First-principles data

Compound & System & Functional & Remark & Decadic logarithm of the uptake rate ratio r(Ru(0001))/r(SiOCH) at 150 °C & Decadic logarithm of the uptake rate ratio r(Ru(0001))/r(SiOCH) at 250 °C \\
\hline
clean Ru(0001) vs. SiOCH modelled as methylated a-SiO$_2$ with 2.8 Si-CH$_3$/nm² and 1.4 OH/nm² & initial uptake of (1-ethyl-1,4-cyclohexadiene)(ethylbenzene)ruthenium after the inhibitor (dimethylamino)trimethylsilane (100 Pa; a full layer wherever it stays), precursor at 10 Pa & transition-state theory on r2SCAN+rVV10 (no better than guessing on published processes) & this method missed its lab check on sticking probabilities; first steps on ideal surfaces, not a film's selectivity; one patch of a glass that a learned potential made; the slab may have a lower form; this approach missed its lab check on selectivity; uptake on Ru(0001) is rough; uptake on SiOCH may be too low & -4.3 & -2.8 \\